Crystal  Symmetry  System  Functional  Remark  Smallest-magnitude principal value of the ⁶⁹Ga hyperfine tensor [MHz]  Gallium-69 hyperfine parameter along the principal axis of second-strongest coupling [MHz]  Largest-magnitude principal value of the ⁶⁹Ga hyperfine tensor [MHz]
beta-Ga₂O₃  #12  Be-Fe pair (Be_Ga–Fe_Ga), charge -1, spin 5/2, on the Ga site with 4 O at a mean 1.84 Å and the Ga site with 6 O at a mean 2.00 Å, about C1 symmetry, nucleus: Ga with 6 O at 1.92 to 2.18 Å, 2.94 Å from the atom with the most spin  hybrid DFT (HSE06)  the isotropic part lacks core polarization  4.23  4.56  6.66